DFT results

formula, space group, functional, result
Pd₇GeP₂, I4/mmm, r2SCAN meta-GGA, "plasma energy ħω_p 3.79 eV; Fermi-surface rms average of vF 3.70 ×10⁵ m/s; figure of merit ρ0λ 15.5 ×10⁻¹⁶ Ω m²; ħω_p,min 2.71 eV; largest principal plasma frequency 4.23 eV; figure of merit ρλ along the optimal transport axis 12.4 ×10⁻¹⁶ Ω m²"
Mo2Ir5Pd, Amm2, r2SCAN meta-GGA, number of electrons in occupied 4d states per Mo atom 5.1; normalized first moment of the occupied Mo 4d projected density of states about EF -3.67 eV; number of electrons in occupied 5d states per Ir atom 7.8; normalized first moment of the occupied Ir 5d projected density of states about EF -3.94 eV; number of electrons in occupied 4d states per Pd atom 9.1; normalized first moment of the occupied Pd 4d projected density of states about EF -4.31 eV
CuLa₂Ge₆, Amm2, r2SCAN meta-GGA, "plasma energy ħω_p 3.60 eV; Fermi-surface rms average of vF 6.30 ×10⁵ m/s; figure of merit ρ0λ 26.1 ×10⁻¹⁶ Ω m²; ħω_p,min 2.24 eV; largest principal plasma frequency 4.25 eV; figure of merit ρλ along the optimal transport axis 19.8 ×10⁻¹⁶ Ω m²"
AgZr₃N, Cmcm, r2SCAN meta-GGA, bare Drude plasma energy 3.14 eV; smallest eigenvalue of the unscreened plasma frequency tensor 2.68 eV; position of the lowest plasmon resonance 14.88 eV; plasmonic quality factor −ε1/ε2 at 633 nm 0.02; solar-weighted absorptance of an optically thick sample 46 %; VLT (10 nm film) 25 %